First-principles data

PET-OMAD-S (machine-learned potential) run on Cu1 Mg2 S4 Zn1 (No. 99) finished: lowest zone-centre optic mode frequency (negative when imaginary) = 60.60 cm^-1